First-principles data

Q: What does DD-RSH-CAM give for Ni on W's site in La2WO6 in Pmn21?
A: The (2+/+) thermodynamic transition level above the valence band edge is 0.51 eV, the (2+/+) thermodynamic transition level below the conduction band edge is 5.10 eV, the (-/4-) thermodynamic transition level above the valence band edge is 3.07 eV and the (-/4-) thermodynamic transition level below the conduction band edge is 2.54 eV.

Task: estimate the hybrid DFT (HSE06) result for F on the O site in Ca₂PtSnO₆ in P2₁/c, no. 14 (site 4e at 0.14 0.2 0.45).
Answer: (+/0) thermodynamic transition level above the valence band edge 1.85 eV, (+/0) thermodynamic transition level below the conduction band edge 0.91 eV, (0/-) thermodynamic transition level above the valence band edge 2.75 eV and (0/-) thermodynamic transition level below the conduction band edge 0.00 eV

Task: estimate the DFT (r2SCAN) result for the (211) surface of Y12Ni6Sn in Im-3 (ending in Y over half a plane of Y and Ni).
Answer: E_surf 1.18 J/m2

Task: estimate the DFT (r2SCAN) result for the (0001) surface plane of rhombohedral K₂LiAlF₆ (terminated by a half-occupied layer of Li over K, from the bulk band edges).
Answer: electron affinity χ -1.30 eV

Task: estimate the hybrid DFT (HSE06) result for the vacancy-H pair (V(Ge)–Hᵢ) in zinc-blende Si₀.₅Ge₀.₅ (an ordered alloy) (remark: v_Ge–H_i(-1) can rearrange into a lower defect; v_Ge(0) can rearrange into a lower defect).
Answer: complex binding energy for V(Ge)⁰ + Hᵢ⁻ -> (V(Ge)–Hᵢ)⁻ (positive = bound) 2.31 eV

Q: What does r²SCAN+rVV10 with HSE06 band edges give for Hf on the Mo site in 2H-molybdenum disulphide in P6₃/mmc, no. 194?
A: The (0/-) thermodynamic transition level above the valence band edge is 0.35 eV, the (0/-) thermodynamic transition level below the conduction band edge is 1.12 eV, the (-/2-) thermodynamic transition level above the valence band edge is 0.78 eV and the (-/2-) thermodynamic transition level below the conduction band edge is 0.70 eV.

Task: estimate the DFT (r2SCAN) result for silver dissolved at low concentration in niobium phosphide (NbP) in I4₁md, no. 109 (remark: it replaces Nb; with a chemical potential of -2.11 eV for the replaced atom).
Answer: solution enthalpy referenced to the pure solute element 2.38 eV

Task: estimate the r²SCAN with HSE06 band edges result for Bi on Pb's site in Pb2SmAl3O8 in Pn-3m (in the growth that favours it most) (remark: further charges may be stable; The perfect crystal gains by a distortion that a defect or a carrier set off in another calculation, so it is probably unstable at 0 K, and these numbers are for the undistorted form).
Answer: formation energy for E_F in the middle of the band gap 0.16 eV